Within LDA, CaHg₂As₂ in I4/mmm is found to have a density of states within about 0.2 eV of the Fermi level of 0.403 states/eV per atom.
Within WC, CuGaO₂ in Cmmm (remark: doubtful) is found to have a density of states within about 0.2 eV of the Fermi level of 0.270 states/eV per atom.
ZrPb₂O in Cmmm was studied in LAK, where its density of states within about 0.2 eV of the Fermi level equals 0.548 states/eV per atom.
Hf4ZrN5 in I4/mmm was studied in LAK, where its density of states within about 0.2 eV of the Fermi level equals 0.295 states/eV per atom.
Within PW91, Co4InGe in P-6m2 is found to have a density of states within about 0.2 eV of the Fermi level of 1.731 states/eV per atom, a spin polarisation near the Fermi level of -64.00 % and a largest spin moment on one atom of 1.292 μB.
Within SCAN, FeNi in P4/mmm (on the lattice of FePt) is found to have a density of states within about 0.2 eV of the Fermi level of 0.883 states/eV per atom, a mean Fermi velocity of 4.102 10⁵ m/s, a spin polarisation near the Fermi level of -64.05 % and a largest spin moment on one atom of 3.157 μB. In the lab, unstrained Fe0.5Ni0.5 (alloy, Fm-3m) shows an ordered moment of 2.6 μB (for Fe, neutron diffraction and magnetometry).
rhombohedral Bi ([11̄00], [0001] shear strain component = +4.5%) was studied in r²SCAN (remark: doubtful: the k-mesh, or the interpolation on it, may be too coarse), where its density of states within about 0.2 eV of the Fermi level equals 0.046 states/eV per atom.
Within GGA-PBE, PtPdAu₆ in P4/mmm is found to have a density of states within about 0.2 eV of the Fermi level of 0.430 states/eV per atom.
Within r2SCAN+rVV10, PbCu₂O₃ in Cmmm is found to have a density of states within about 0.2 eV of the Fermi level of 0.324 states/eV per atom.
Ni₃Zn₃GaBi in Amm2 was studied in PW91, where its density of states within about 0.2 eV of the Fermi level equals 0.473 states/eV per atom.
ZnCuS₂ in P4/nmm (under an applied pressure of 2 GPa) was studied in LDA, where its density of states within about 0.2 eV of the Fermi level equals 0.388 states/eV per atom.
Within MS2, Ta2Mo2CN3 in P4/mmm (at 8 GPa) (remark: doubtful) is found to have a density of states within about 0.2 eV of the Fermi level of 0.572 states/eV per atom.
CaCu₂Ge₂ in I4/mmm (in the CeCu₂Ge₂ lattice) was studied in GGA-PBEsol, where its density of states within about 0.2 eV of the Fermi level equals 0.296 states/eV per atom.
Within GGA-PBE, InGaNSb in R3m (under biaxial strain of +2.4% in the (0001) plane, other dimensions fixed) is found to have a density of states within about 0.2 eV of the Fermi level of 0.218 states/eV per atom.
Ru3Al2 in P-6m2 was studied in GGA-PBEsol (remark: doubtful: the average over energy may be far from the value at the Fermi level itself, and can even change the other way), where its density of states within about 0.2 eV of the Fermi level equals 1.253 states/eV per atom.
Co4HfZrSi4 in Cmmm was studied in AM05, where its density of states within about 0.2 eV of the Fermi level equals 0.530 states/eV per atom.
Within GGA-PBE, WAl in P6̄m2 is found to have a density of states within about 0.2 eV of the Fermi level of 0.619 states/eV per atom and a mean Fermi velocity of 6.176 10⁵ m/s.
CuZr₂ in C2/m was studied in GGA-PBE, where its density of states within about 0.2 eV of the Fermi level equals 1.000 states/eV per atom.
Within rev-vdW-DF2, 1T-WS₂ in P3̄m1 (under an applied pressure of 1 GPa) is found to have a density of states within about 0.2 eV of the Fermi level of 0.376 states/eV per atom, a mean Fermi velocity of 4.479 10⁵ m/s and an enthalpy relative to the trigonal prismatic (2H) structure of 289.7 meV/atom.
AgAuPdSn in Pm was studied in vdW-DF-cx, where its density of states within about 0.2 eV of the Fermi level equals 0.390 states/eV per atom.
trigonal BaSi₂ in P3̄m1 was studied in GGA-PBEsol, where its density of states within about 0.2 eV of the Fermi level equals 0.335 states/eV per atom and its mean Fermi velocity equals 5.512 10⁵ m/s.
Within PBE+D3, Au₃InBi in P2/m (remark: doubtful: the k-mesh, or the interpolation on it, may be too coarse) is found to have a density of states within about 0.2 eV of the Fermi level of 0.327 states/eV per atom.
Pt₂Pd₃Ge₂Si₃ in P3m1 (under an applied pressure of 5 GPa) was studied in GGA-PBEsol, where its density of states within about 0.2 eV of the Fermi level equals 0.393 states/eV per atom.
Ta2NbW2C5 in R-3m (at 5 GPa) was studied in GGA-PBE, where its density of states within about 0.2 eV of the Fermi level equals 0.327 states/eV per atom.